Calculated properties

r²SCAN+rVV10 run on amorphous SiO2 film surface with an areal OH density of 4.1/nm², reaction O-H* + RuO4 → O-RuO3(OH)* at a full inhibitor layer of trimethoxy(propyl)silane (bound by Si(nPr)(OMe)3 + H* → SiC5H13O2* + CH4O; 2.8 per nm²), in-plane cell area 1.45 nm² (remark: an unconfirmed saddle; one patch of a glass that a learned potential made; the slab has a lower form) finished: reacting H-O distance at the transition state (shorter of two) = 1.12 Å, reacting H-O distance at the transition state (longer of two) = 1.31 Å, reacting Ru-O distance at the transition state = 2.29 Å
r2SCAN meta-GGA run on amorphous indium zinc oxide with an atomic In:Zn ratio of 2:1, O atom (bonded to 3 In and 1 Zn; to 4 In and 1 Zn without the defect; 3.99 Å from the defect) at an O vacancy (charge 0; the missing O was bonded to 3 In; nearest metals In at 1.7 Å, In at 1.8 Å, In at 2.8 Å, In at 3.3 Å and In at 3.7 Å) (remark: such values missed their lab check; a learned potential made the glass) finished: quadrupole coupling C_Q of ¹⁷O = 2.49 MHz, field-gradient asymmetry η = 0.54
DFT (PBEsol) run on wurtzite-structure Al0.67Sc0.33N with 8.33% of its cation sites occupied by B, film orientation (0001), -2% biaxial strain, Al28Sc16B4N48 simulation cell, one quasi-random structure (remark: not checked against measurements) finished: lattice constant a = 3.187 Å, lattice constant c = 5.026 Å
DFT (PBEsol) run on oxygen-doped wurtzite GaN (12.5% of the anion sites) with 4.17% compensating cation vacancies, relaxed lattice, Ga46N42O6 simulation cell (remark: not checked against measurements) finished: longitudinal sound speed along c at open circuit = 7.67 km/s
HSE06 on r²SCAN+rVV10 geometries run on polar orthorhombic (Pca21) ZrO2 with Ca on 3.12% of the cation sites and compensating vacancies on 1.56% of the O sites, (111) film at 0% biaxial strain, one quasi-random Zr31CaO63 cell, uniform polarization reversal with the polar and spacer layers swapping roles finished: calculated band gap (at the transition state) = 5.28 eV
HSE06 hybrid DFT run on magnesium- and titanium-codoped wurtzite AlN, with 8.33% and 8.33% of cation sites occupied, respectively, zero external stress, random alloy modelled by one Al40Mg4Ti4N48 SQS finished: static permittivity perpendicular to c (at fixed strain) = 8.48, static permittivity along c (at fixed strain) = 10.87
r2SCAN meta-GGA run on diamond (C), Pd interstitial migration, path: the lowest for long-range travel, charge 0 (remark: this method missed its lab check) finished: lowest principal value of the saddle's elastic dipole less the ground state's orientation average (positive if it expands the crystal) = -37.1 eV, middle principal value of the saddle's elastic dipole less the ground state's orientation average (positive if it expands the crystal) = -4.8 eV, highest principal value of the saddle's elastic dipole less the ground state's orientation average (positive if it expands the crystal) = 42.6 eV
one-shot HSE06 on r²SCAN+rVV10 orbitals and geometries run on a free-standing (001) film of 6 cation layers cut from polar orthorhombic (Pca21) HfO2, polar axis c, with 1 × (NH2⁻ added on the positive face and H⁺ added on the negative face) per 26 Å² cell (remark: not checked against measurements; sensitive to the arrangement of H; the k-mesh can miss a band edge) finished: ionisation energy (polarization's positive face) = 5.91 eV, ionisation energy (polarization's negative face) = 7.20 eV, electron affinity (polarization's positive face) = 1.13 eV, electron affinity (polarization's negative face) = 2.42 eV, calculated band gap (counting any surface states) = 4.78 eV
TASK on r²SCAN geometries run on InP:Cd (F-43m, N_Cd = 7.3×10²⁰ cm⁻³, 3.7% of In sites), ordered doping with neutral centers, lattice parameters constrained to undoped r2SCAN+rVV10 values, excluding spin-orbit coupling (remark: the same calculation in HSE06 missed its lab check) finished: calculated change in the band gap on doping (between the host-like band edges) = -0.044 eV
rev-vdW-DF2 run on the reaction SiH3N(CH3)2* → SiH2N(CH3)2* + H* on Ni-terminated δ-Ni2Si(100) (axes b < a < c) precovered with 1.3 iPr-amd per nm², 1.57 nm² cell, iPr-amd: N,N'-diisopropylacetamidinate (remark: this method missed its lab check on clean surfaces' barriers; the surface itself rearranges; the layer rearranges into a higher form than its reference, and a lower one may exist) finished: activation barrier from the adsorbed reactant = 0.21 eV
optB88-vdW//rev-vdW-DF2 run on Hf4Al3 in No. 191 finished: harmonic enthalpy of formation at 298 K = -0.384 eV/atom
HSE06 on r²SCAN geometries run on amorphous InGaZnO4 of low density (5.53 g/cm³), Ga atom (bonded to 4 O; 3.09 Å from the defect) at an O vacancy holding one H (charge +1; as H on metal; the missing O was bonded to 1 In, 1 Ga and 1 Zn; nearest metals Ga at 1.7 Å, Zn at 2.0 Å, In at 2.3 Å, Ga at 2.8 Å and Ga at 3.3 Å) (remark: such values missed their lab check; a learned potential made the glass; includes a lasting rearrangement of the glass) finished: quadrupole coupling C_Q of ⁷¹Ga = 13.9 MHz